isolated slab with 8 metal-atom layers built from bulk ferroelectric Pca21 ZrO2 in the (101) orientation, polar axis: c, adsorbate: O as peroxide, atoms added per face per cell: 1, cell area: 37 Å²
functional: LDA on r2SCAN+rVV10 geometries
remark: not checked against measurements
energy of the crystal that it was cut from relative to the bulk monoclinic (P21/c) phase: 40.1 meV per cation

3C-SiC in F-43m, #216, point defect Co(Si), 3C polytype, charge -1, spin 2, about D2d symmetry, nucleus: Si with 4 C at 1.85 to 1.89 Å, 3.08 Å from the atom with the most spin, mean of 8 alike
functional: DD-PBE0 on HSE06 geometries
remark: the isotropic part lacks core polarization
isotropic ²⁹Si hyperfine coupling a: -1.32 MHz
axial ²⁹Si hyperfine coupling b (A∥ = a + 2b): -0.44 MHz

NH2/NH-terminated β-Si3N4(0001) (6.0 NH2 nm⁻², 6.0 NH nm⁻²), gain peak (mostly the antisymmetric C-H stretch of CH3 bonded to C) in the infrared difference spectrum (after less before, reacting groups only, field normal to the surface, 20 cm-1 line width) of the step N-H* + Ru(EtCp)(dmpd) → N-Ru(EtCp)* + Hdmpd (dmpd = 2,4-dimethylpentadienyl), cell covering 1.5 square nanometres
functional: r2SCAN+rVV10
remark: not checked against measurements; the product may have lower forms
infrared intensity gained (per cell, as that of one line of the same height): 7.5 km/mol

hydroxylated monoclinic HfO2(-111) with terminal and bridging OH densities of 2.3 and 2.3 nm⁻² respectively, band of the skeletal bend at Mo bonded to Cl and four O (mixed with the skeletal bend at Hf bonded to seven O; one mode per cell) at the reacting site after the step O-H* + MoO2Cl2 → O-MoO2Cl* + HCl, cell covering 1.3 square nanometres
functional: r2SCAN+rVV10
remark: not checked against measurements; the product may have lower forms; less sure, as it couples to atoms that were held
infrared intensity (per cell, field normal to the surface): 0.1 km/mol

rutile TiO2 in P42/mnm, Cr on Ti's site, net spin 1 μB at charge +1 and 2 μB at charge 0
functional: HISS
remark: depends on the cell's size
mass-weighted displacement ΔQ between the charge states (+1/0): 2.35 amu^½ Å
largest displacement of an atom between the charge states (+1/0): 0.14 Å

In-Ga-Zn oxide (amorphous, 1:1:4 metal atomic ratio), Zn atom (neighbours O at 1.97, 1.98, 1.99 and 2.01 Å; nearest metal Ga at 2.83 Å; 5.25 Å from the defect) at an O vacancy with one H 2.2 Å away (charge 0; as H on metal; the missing O was bonded to 4 Zn; the metals nearest to the vacant site are Zn at 1.5 Å, Zn at 2.3 Å, Zn at 2.9 Å, Zn at 3.1 Å and Zn at 3.2 Å)
functional: LAK on r2SCAN geometries
remark: not checked against measurements; a learned potential made the glass; it may ionize in a larger cell; the isotropic part lacks core polarization; this form is never the stable one in HSE06
isotropic ⁶⁷Zn hyperfine coupling: 25.7 MHz
principal ⁶⁷Zn hyperfine value (smallest in size): 25.1 MHz
principal ⁶⁷Zn hyperfine value (middle in size): 25.2 MHz
principal ⁶⁷Zn hyperfine value (largest in size): 27.0 MHz

TaN in P-6m2, #187, vacancy-assisted Ca migration, substitutional on the Ta site, paired with a Ta vacancy, chemical potentials limited by the elemental phases or spontaneous vacancy formation, competing compounds neglected
functional: optB86b-vdW on r2SCAN geometries
remark: the same calculation in r2SCAN missed its lab check; a structure wasn't relaxed in its final electronic state; diffusion in real samples may be far faster
activation energy of diffusion with equilibrium vacancies (Ta-rich): 6.61 eV
activation energy of diffusion with equilibrium vacancies (N-rich): 3.94 eV

rutile SnO2 in P42/mnm, F on O's site next to Zn on Sn's site, charge 0, spin 1/2, about Cs symmetry, nucleus: Sn with 6 O at 2.06 to 2.07 Å, 4.81 Å from the atom with the most spin, mean of 2 alike
functional: DD-PBE0 on HSE06 geometries
remark: the isotropic part lacks core polarization
isotropic ¹¹⁹Sn hyperfine coupling a: 11.9 MHz
axial ¹¹⁹Sn hyperfine coupling b (A∥ = a + 2b): -0.81 MHz